Within r2SCAN-L, intermetallic Sc3AgAl2 (space group P4/mmm) (constrained to the Sc3CuAl2 lattice) is found to have a density of states within about 0.2 eV of the Fermi level of 0.620 states/eV per atom. sodium lead antimonide (NaPbSb) (space group P63mc) was studied in r²SCAN, where its volume equals 32.6 Å³/atom. Y2InCu3O6 (space group C2/m) (at 4 GPa) was studied in r²SCAN, where its lattice constant a equals 5.921 Å, its lattice constant b equals 10.25 Å, its lattice constant c equals 6.017 Å, its density equals 5.579 g/cm³, its mean distance to the nearest neighbour equals 1.909 Å and its shortest distance from O to its first shell of neighbours equals 1.801 Å. Within r²SCAN, lead iron tungsten oxide (Pb2FeWO6) (space group Fm-3m) (constrained to the Ba2FeWO6 lattice) is found to have a lowest optical phonon at the zone centre (negative if imaginary) of -111.2 cm⁻¹. Within TASK, Cd4HgS4Te (space group Imm2) (biaxially strained by +2% in the (001) plane, cell otherwise fixed) is found to have a computed band gap of 1.35 eV. Within GGA-PBEsol, InTaO4 (indium tantalate) (space group C2/m) (-0.75% uniaxial strain parallel to [010]) is found to have a lowest optical phonon at the zone centre (negative if imaginary) of 70.62 cm⁻¹, a mean electronic relative permittivity of 4.275 and a long-wavelength refractive index (mean over directions) of 2.068. intermetallic Sc3Ti3W2Zn4 (space group I4/mmm) was studied in PET-OMat-S (machine-learned potential), where its bulk modulus equals 96 GPa. intermetallic LiNbOsPb (space group F-43m) was studied in PBEsol+DMFT, where its computed band gap equals 0.44 eV.